{"formula": "WRu3Ge4", "sg": "R3", "case": "neutral ruthenium antisite on the tungsten site, 32-atom host supercell, chemical potentials taken from the elemental phases", "xc": "HSE06 hybrid DFT", "remark": "doubtful: it includes the strain energy of another functional's geometry", "defect formation enthalpy ΔHf [eV]": -1.44}
{"formula": "Hf2Ti2VSe10", "case": "arsenic dopant on a selenium site (next to 1 Hf and 2 Ti) in a sheet, 5% As substitution", "xc": "DFT-LDA", "remark": "doubtful", "work function φ [eV]": 5.49}
{"formula": "TcF2Cl2", "sg": "Cmmm", "case": "neutral Cl-on-Tc antisite, 30-atom cell, from the pure elements", "xc": "r2SCAN-L", "remark": "doubtful: it includes the strain energy of another functional's geometry", "defect formation enthalpy ΔHf [eV]": 5.67}
{"formula": "Ba2CrO3F (100)", "sg": "P4/nmm", "case": "5.9 Å thick film", "xc": "HISS", "ionization energy [eV]": 4.06}